First-principles data

At the SevenNet-0 (machine-learned potential) level, Sc3VCo4 [P4/mmm] shows a formation energy from the elements of -0.3 eV/atom.
At the GGA-PBEsol level, BaNbS3 [Pm-3m] shows a formation energy from the elements of -1.5 eV/atom.
According to GGA-PBEsol, NbWMo2Co12 [P-6m2] has a formation energy from the elements of -0.1 eV/atom.
At the r²SCAN level, BaLa2Se3 [P-3m1] shows a formation energy from the elements of -2.3 eV/atom.
According to GGA-PBEsol, Th3P4-type Sm3S4 has a formation energy from the elements of -2.2 eV/atom.
At the mBEEF level, Rb4Mg2SnSi [Amm2] shows a formation energy from the elements of -0.1 eV/atom.
At the r²SCAN level, Ce2AgAuGe2 [P3m1] shows a formation energy from the elements of -0.8 eV/atom.
According to rVV10, HfVSe3Te [Pm] has a formation energy from the elements of -0.8 eV/atom.
According to r²SCAN, K2NaP [P63/mmc] has a formation energy from the elements of -0.4 eV/atom.
At the MACE-MPA-0 (machine-learned potential) level, InGa2BSb4 [P-4m2] shows a formation energy from the elements of 0.1 eV/atom.
At the r2SCAN+rVV10 level, ordered In0.5Al0.5Cl3 [C2] shows a formation energy from the elements of -1.6 eV/atom.
According to LDA, Lu2ZnPtO6 [C2/m] (remark: doubtful: it includes the strain energy of another functional's geometry) has a formation energy from the elements of -2.5 eV/atom.
At the LDA level, K3VTe4 [I-43m] shows a formation energy from the elements of -0.7 eV/atom.
At the GGA-PBEsol level, MoNi2Ga [P4/mmm] shows a formation energy from the elements of -0.2 eV/atom.
According to LAK, Ca3BeN2O [P4/mmm] has a formation energy from the elements of -1.7 eV/atom.
According to MACE-MPA-0 (machine-learned potential), Nb10V [C2/m] (remark: doubtful: it relaxed to a cell whose proportions differ from the given one's by over 8%) has a formation energy from the elements of 0.0 eV/atom.